Calculated properties

Compound & Space group & Case & Method & Density of states within about 0.2 eV of the Fermi energy [states/eV per atom] \\
\hline
cubic Rh$_6$Ca$_2$B & Fm$\bar{3}$m & (111) slab, 9.3 Å film & LDA & 0.758 \\